DFT results

| crystal | space group | case | method | result |
|---|---|---|---|---|
| germanium diselenide (GeSe2) | Fdd2 | point defect Bi_{Ge} | r2SCAN+rVV10, against HSE06's band edges | acceptor transition level relative to the valence band maximum 1.06 eV; deepest defect level measured from the nearest band edge 1.06 eV; defect emission peak energy 1.11 eV; defect capture barrier Eb (classical) 1.01 eV |
| olivine magnesium orthosilicate | - | point defect Li_{Mg} | r2SCAN, against HSE06's band edges | acceptor transition level relative to the valence band maximum 1.85 eV; deepest defect level measured from the nearest band edge 1.85 eV |